Simulation summary

PBEsol ΔSCF on r²SCAN+rVV10 geometries predicts that an N atom (bonded to 3 Si, and to Si of the surface) of intact adsorbed trisilylamine on bare Si0.5Ge0.5(100), with buckled dimers (p(2×2)) (coverage 0.82 per nm²) (remark: its lab check passed, but had no case like this; one random arrangement of the alloy; at best metastable, as a reacted form is lower) has a N 1s core-level binding energy (CLBE, from the surface's pre-adsorption vacuum level, aligned to one measured peak) of 404.10 eV.
HSE06-D3(BJ)//r²SCAN+rVV10 predicts that the reaction SiH2Cl* → SiHCl* + H* (decomposition of an adsorbed fragment; the group's H moves to a surface Si atom that is two bonds from its site) at the two atoms of one dimer (Si-SiH2Cl and Si-Cl) on otherwise clean Si(001)-2×1 with in-plane strain ε∥ = +1.5% (surface cell area 2.44 nm²) (remark: not checked against measurements; a bare dimer is flat rather than buckled in some state; on this stretched face a flat dimer may be lower; the reference surface relaxed to a lower form) has a reaction energy into the product at the optimal site identified of -0.83 eV.
HSE06 predicts that Ge on the Si site near the interface of SiO2 on Si3N4 (0.9 Å from interface 2 in a-SiO2, coordinated by 1 N and 3 O) (remark: one site in one model; this method missed its lab check) has a 0/-2 trap level above the valence band edge of amorphous Si3N4 of 3.21 eV, a trap depth below the conduction band of amorphous Si3N4, 0/-2 transition of 1.23 eV, a 0/-2 trap level above the valence band edge of amorphous SiO2 of 5.55 eV and a trap depth below the conduction band of amorphous SiO2, 0/-2 transition of 1.93 eV.
PBEsol predicts that a single tungsten adatom on Cu(111) whose surface layer is a quarter Cr (remark: not checked against measurements; functionals disagree on its spin; the added element's arrangement is assumed) has an E_a for exchange with a surface atom of 1.457 eV.
HSE06 predicts that interstitial O near the interface of amorphous HfO2 on amorphous InGaZn4O7 (0.5 Å into the amorphous InGaZn4O7 from interface 1, bonded to 2 O at charge +2, bonded to 2 Hf + 1 Zn at charge -2) (remark: one site in one model; the defect moves or rebonds away from this site; its depth differs with its charge; this method missed its lab check) has a disproportionation energy U_eff for 2 D^q → D^(q+1) + D^(q−1), q = +1 of -1.23 eV and a disproportionation energy U_eff for 2 D^q → D^(q+1) + D^(q−1), q = 0 of 1.79 eV.
harmonic transition-state theory on rev-vdW-DF2 gives the reaction O3* → O2* + O* on Rh(211) precovered with 2.8 CH2CHCH2 per nm² (1.07 nm² cell) (remark: this method missed its lab check on clean surfaces' barriers; the layer rearranges into a higher form than its reference, and a lower one may exist; no saddle, as the path falls straight to the products) a log10 of the reverse reaction rate per site in s⁻¹ at unit coverages and 300 °C of -8.5 and a log10 of the reactive sticking coefficient at 300 °C, neglecting site blocking by the layer of 0.0.
r2SCAN predicts that the silicon–oxygen pair, where silicon replaces aluminum and oxygen is displaced from the center of a vacant nickel site, in nickel monoaluminide [Pm-3m, #221] (CsCl-type structure, 108-site supercell, pair separation 4.56 Å, lattice-site separation 4.75 Å, no shared host neighbors, O coordinated by 4 Al and 1 Ni) (remark: not checked against measurements; may include binding to the vacancy beside O) has a pair binding energy (positive when binding is favorable) of 0.032 eV.
r2SCAN gives the point defect Ir_i in β-trisilicon tetranitride (in the q = +3 charge state) a N Bader charge (mean of 6 atoms, 2.3 Å from defect centre) of -2.10 e, a Si Bader charge (mean of 6 atoms, 2.8 Å from defect centre) of 3.06 e and a N Bader charge (mean of 3 atoms, 3.3 Å from defect centre) of -2.31 e.
r²SCAN+rVV10 predicts that layered hexagonal Al0.67Sc0.33N (layers constrained to be planar) co-doped with 8.33% Ti on the cation sublattice and 8.33% C on the anion sublattice (zero pressure, one Al28Sc16Ti4C4N44 SQS) has a cell volume normalised by the number of cation sites of 22.26 Å3 and a unit-cell c/a ratio of 1.250.
r2SCAN predicts that GaN with 2.08% of anion sites occupied by As, in the layered hexagonal form held flat (fully relaxed Ga48N47As supercell) (remark: not checked against measurements) has a relative energy with respect to the wurtzite phase of 495.6 meV per formula unit.
DD-PBE0 on HSE06 geometries gives the point defect Ni_Si in 3C-carborundum [F-43m, #216] (3C polytype, charge 0, spin 1, about Cs symmetry, nucleus: C with 3 Si at 1.86 to 1.87 Å and 1 Ni at 1.96 Å, 1.96 Å from the atom with the most spin, mean of 2 alike) a carbon-13 contact hyperfine coupling of 24.5 MHz, an axial component b of the carbon-13 hyperfine tensor (A∥ = a + 2b) of 10.4 MHz and a spin-up minus spin-down electron count in the atom's Voronoi cell of 0.230 electrons.
optB88-vdW//rev-vdW-DF2 predicts that the reaction N2O* → N2* + O* on Mo(110) precovered with 1.8 CH2CHCHCH2 per nm² (1.12 nm² cell) (remark: not checked against measurements; the layer rearranges into a higher form than its reference, and a lower one may exist; an adsorbed state may be short-lived; it may split as it lands; the layer has a lower arrangement that the search missed) has a reaction energy at infinite separation of the adsorbed species of -3.28 eV.
HSE06 predicts that the point defect C_Mg in MgZn3Se4 [P-43m, #215] (ordered alloy) (remark: a charge may not be stable) has a q_min (lowest stable charge state) of -2 e.
HSE06 on r²SCAN geometries gives a Ga atom (bonded to 4 O; 3.11 Å from the defect) at an O vacancy holding one H (charge -1; as H on metal; the missing O was bonded to 3 In; nearest metals In at 2.1 Å, In at 2.6 Å, In at 2.6 Å, Ga at 2.6 Å and Ga at 3.1 Å) in a-InGaZnO (In:Ga:Zn = 2:1:3) (remark: such values missed their lab check; a learned potential made the glass; the structure isn't a minimum in HSE06; it may ionize in a larger cell; metals trap two of the electrons, and in HSE06 such forms are almost never as stable as charge +1; the sign means little, as η is near 1) a C_Q(⁷¹Ga) of 20.6 MHz.
HSE06 on r²SCAN geometries predicts that an In atom (bonded to 5 O; 3.21 Å from the defect) at an O vacancy holding one H (charge -1; as H on metal; the missing O was bonded to 1 In and 2 Ga; nearest metals Ga at 1.6 Å, In at 1.7 Å, Ga at 2.1 Å, In at 3.5 Å and In at 3.6 Å) in a-InGaZnO (In:Ga:Zn = 4:1:1) (remark: such values missed their lab check, which had only other elements; a learned potential made the glass; it may ionize in a larger cell; metals trap two of the electrons, and in HSE06 such forms are almost never as stable as charge +1; the sign means little, as η is near 1) has a ¹¹⁵In quadrupole coupling C_Q (eQV_zz/h) of 122 MHz.
ωB97X-D3(BJ) predicts that the transition structure for RhH(SiH2Cl)Cl(PF3)3 formation from RhH(PF3)3 and SiH2Cl2 by gas-phase oxidative addition (on the singlet surface) has a length of the breaking Si–Cl bond of 2.18 Å, a MBO of the breaking Si–Cl bond of 0.82, a Rh-Si distance (forming bond) of 2.66 Å, a Mayer bond order of the developing rhodium–silicon bond of 0.42, a Rh-Cl distance (forming bond) of 2.46 Å and a Mayer bond order of the developing rhodium–chlorine bond of 0.50.
RPBE on rescaled r²SCAN geometries predicts that cleavage through a sheet of interstitial H in the (111) plane of Ir [Fm-3m] (31.27 H per nm² or 2 per primitive cell of the plane, neutral cell, cut between atomic planes 2.22 Å apart) (remark: not checked against measurements; the guests by themselves already part the crystal) has a relaxed work of separation W_sep (both surfaces combined) of -0.757 J/m².
PBEsol on HSE06 geometries predicts that the (Fe_Ga + P_N) complex in wurtzite gallium(III) nitride (charge 0, spin 5/2, about C3v symmetry, nucleus: Ga with 4 N at 1.93 to 1.96 Å, 2.94 Å from the atom with the most spin, mean of 3 alike) (remark: the isotropic part lacks core polarization) has an isotropic hf interaction constant a of ⁶⁹Ga of 9.32 MHz and a ⁶⁹Ga anisotropic hyperfine parameter b (A∥ = a + 2b) of 1.06 MHz.
PBE0-D3(BJ)//ωB97X-D3(BJ) predicts that the gas-phase protolysis NbH3Cp2 + HCOOH → NbH2(HCOO)Cp2 + H2 (remark: the same calculation in ωB97M-V missed its lab check on transition metals' reaction enthalpies) has a reaction enthalpy ΔH_r (298 K) of -34.0 kJ mol⁻¹.
optB88-vdW//rev-vdW-DF2 gives the reaction AlCl3* → AlCl2* + Cl* on Al-terminated γ-TiAl(110) precovered with 19.0 Ti per nm² (1.37 nm² surface supercell) (remark: the same calculation in rev-vdW-DF2 missed its lab check on clean surfaces' barriers; no saddle, as the path falls straight to the products; a reactant or product has no intact minimum; further bonds break past the saddle) a maximum energy along the proposed reaction path, relative to the gas-phase reactant of -4.83 eV.
PBEsol on rescaled r²SCAN geometries predicts that a freestanding 0.45 nm thick membrane with (10-11) surface orientation, made of titanium [P63/mmc, #194] (thickness 4 atomic layers, two Ti-terminated surfaces, each cut 0.37 Å above the underlying layer, T = 300 K, I ∥ [11-2-3]) (remark: not checked against measurements; very sensitive to the Fermi level) has a conductance per unit width in the ballistic limit of 1.86 G₀/nm, a ballistic conductance per unit area of 0.327 ×10¹⁵ S/m², a (G_bal/A)/(G_bal/A)_bulk of 0.458, a bulk-normalized conductivity (CRTA, same τ as bulk) of 0.414 and a max(G_up, G_down)/G_total in the ballistic limit of 50 %.
r2SCAN gives P trapped at a vacancy of Si in Ni2Si [Pnma] (P next to 9 Ni) a ħω_min of the three P normal modes (frozen host) of 32 meV, a ħω_2 of P in the frozen host (ω_1 ≤ ω_2 ≤ ω_3) of 42 meV and a ħω_max of the three P modes (fixed host) of 43 meV.
PBEsol on r²SCAN geometries predicts that migration of the Au interstitial in molybdenum mononitride [Pnma, #62] (a > c > b) (remark: not checked against measurements; the perfect host can distort, which makes this less sure) has an E_m along [010] of 3.44 eV, an upper bound on the migration barrier within the (100) plane of 3.70 eV, an upper limit on the migration energy for diffusion in all three dimensions of 4.58 eV, a dissolution energy of Au at the rate-limiting saddle point (reference: bulk gold) of 12.52 eV, a ΔE (true interstitial − most stable form, on a host atom's site) of 2.21 eV and a direct interstitial hopping barrier (no intermediate substitutional configuration) of 1.74 eV.
HSE06 ΔSCF on r²SCAN+rVV10 geometries predicts that a C atom (in C2F3O2; bonded to 2 O and C) of reacted CF3COOH (split into C2F3O2 (on Cu) and H (on O)) on clean Cu2O(111) slab (adsorption density 0.81 nm⁻²) (remark: not checked against measurements; another termination may be more stable; the surface is metastable, as it has a lower form; includes a rearrangement of the slab; other products may be lower; less sure, as electrons probably drifted into a level that the hole pulls down) has a C 1s binding energy shift relative to C bonded to 2 O and C in gas-phase CF3COOH of -3.04 eV.
HSE06 on r²SCAN geometries gives zinc(II) oxide [P63mc, #186] (B4 structure, uniaxial strain ε_zz with z ⊥ (11-20), ε_xx = ε_yy = 0) (remark: past the first instability in r2SCAN; on a coarse k-mesh that may miss the band edges) a band gap at the r2SCAN maximum stress of 1.86 eV.
LAK on r²SCAN geometries gives an O atom (bonded to 2 Ga and 1 Zn; 3.47 Å from the defect) at an O vacancy (charge 0; the missing O was bonded to 3 Ga; nearest metals Ga at 1.6 Å, Ga at 1.7 Å, Ga at 2.3 Å, Ga at 3.2 Å and Ga at 3.3 Å) in amorphous GaZnO_x (Ga/Zn = 5/1) (remark: such values missed their lab check; a learned potential made the glass; includes a lasting rearrangement of the glass; the sign means little, as η is near 1) an oxygen-17 quadrupolar coupling C_Q of -4.10 MHz.
HSE06 on r²SCAN+rVV10 geometries gives a bilayer of boron phosphide on WSSe (Se-W-S from the bottom) in AbA Cb stacking (stacking written from the bottom layer up, anion sites capitalized, lattice mismatch fully accommodated by strain) (remark: not checked against measurements) a K-point valence band edge referenced to the upper vacuum level of -5.491 eV, a layer-projected weight of the valence band maximum (VBM) on layer 1 from the bottom of 13 %, a layer-projected weight of the valence band maximum (VBM) on layer 2 from the bottom of 87 %, an energy of the conduction band bottom at K with the top-side vacuum level set to zero of -4.145 eV, a contribution of layer 1 from the bottom to the conduction band minimum of 2 % and a contribution of layer 2 from the bottom to the conduction band minimum of 98 %.
r²SCAN molecular dynamics gives the phosphorus recoil atom in indium(III) phosphide [F-43m, #216] (E_PKA = 10.9 eV, single run, coordination 4 In, 144-atom box, 0 K, recoil angle ≈3° to [100] and 52° to a PKA-to-neighbor bond vector, impact parameter b = 1.9 Å for In 4.5 Å ahead) a number of surviving In vacancies of 0.00, a number of surviving P vacancies of 1, a total number of atoms left in interstitial, off-lattice or antisite positions of 2, a like-atom replacement count of 0.00 and a final displacement of the primary knock-on atom of 6.5 Å.
ωB97X-D3(BJ) gives the gas-phase protolysis TaH2Cp2Cl + HCl → TaHCp2Cl2 + H2 an entropy of activation at 298 K with respect to the free reactants (singlet channel, 1 bar standard state) of -150.5 J/(mol K) and a zero-point energy correction to the activation enthalpy from separated reactants (singlet pathway) of 9.0 kJ mol⁻¹.
r2SCAN gives cobalt monoaluminide [Pm-3m, #221] (under (112)[-1-11] shear, all other stress components relaxed) a frequency of the softest non-translational phonon mode in a small supercell under 21% shear strain (negative values denote imaginary modes) of 3.11 THz.
r²SCAN+rVV10//rev-vdW-DF2 gives the HBr* dissociation step to Br* + H* on Al3Sc(111), Al/Sc termination, 8.6 Br per nm² precoverage (1.16 nm² surface supercell) (remark: not checked against measurements) a reaction energy at infinite separation of the adsorbed species of -0.76 eV.
LAK ΔSCF on r²SCAN geometries gives a metal with a share of the trapped electrons at interstitial H (charge -1; with two electrons trapped on metals) in a-InGaZnO (In:Ga:Zn = 4:2:3) (remark: not checked against measurements; a learned potential made the glass; without the cell's charged background, about 0.2 eV higher per unit of positive charge; most sites may ionize in a larger cell; some sites include a lasting rearrangement of the glass; most sites are probably less stable than at charge +1) an In 3d BE shift vs. the defect-free film's In mean (average of 30 In sites) of -0.50 eV, an In 3d binding energy minus its mean value in the defect-free film (minimum over 30 In sites) of -1.06 eV, an E_b(In 3d, highest of 30 In sites) − E_b(In 3d, defect-free film mean) of 0.10 eV, an In 3d BE shift vs. the defect-free film's In mean (average of the 9 sites with 3 O as bonded neighbors) of -0.48 eV and an In 3d BE shift vs. the defect-free film's In mean (average of the 16 sites with 4 O as bonded neighbors) of -0.51 eV.